Simulation summary

Task: estimate the MACE-MPA-0 (machine-learned potential) result for Co2AgAl4 (space group R-3m).
Answer: C44 35.94 GPa, ν (Hill average) 0.324, isotropic aggregate VP 5.479 km/s, vt (polycrystal) 2.793 km/s and Debye temperature derived from elastic moduli 386.4 K